With r2SCAN, we obtain for Mg3Ni (P42/mnm) an intraband plasma frequency of 4.13 eV, an RMS Fermi velocity of 4.79 ×10⁵ m/s, a ρ0λ product of 15.3 ×10⁻¹⁶ Ω m², a smallest principal plasma frequency of 3.79 eV, a highest plasma frequency ωp in any direction of 4.29 eV and a resistivity × MFP along the best axis of 14.1 ×10⁻¹⁶ Ω m².

Calculations on intermetallic YFeGa5 (P4/mmm) with r2SCAN yield an intraband plasma frequency of 3.13 eV, an RMS Fermi velocity of 5.10 ×10⁵ m/s, a ρ0λ product of 27.3 ×10⁻¹⁶ Ω m², a smallest principal plasma frequency of 2.94 eV, a highest plasma frequency ωp in any direction of 3.50 eV and a resistivity × MFP along the best axis of 22.6 ×10⁻¹⁶ Ω m².

Calculations on LiY2Si2 (lithium yttrium silicide) (P4/mbm) with r2SCAN yield an intraband plasma frequency of 2.57 eV, an RMS Fermi velocity of 3.11 ×10⁵ m/s, a ρ0λ product of 26.3 ×10⁻¹⁶ Ω m², a smallest principal plasma frequency of 2.48 eV, a highest plasma frequency ωp in any direction of 2.74 eV and a resistivity × MFP along the best axis of 20.5 ×10⁻¹⁶ Ω m².

Calculations on intermetallic Sc2MnCo2 (Immm) with r2SCAN yield an intraband plasma frequency of 3.56 eV, an RMS Fermi velocity of 3.33 ×10⁵ m/s, a ρ0λ product of 15.3 ×10⁻¹⁶ Ω m², a smallest principal plasma frequency of 3.25 eV, a highest plasma frequency ωp in any direction of 3.88 eV and a resistivity × MFP along the best axis of 11.9 ×10⁻¹⁶ Ω m².